We ran r2SCAN on Sn3Y5(10-11) (space group P6_3/mcm, hexagonal) (Y termination above Sn) and found that its E_vac − E_F is 3.09 eV.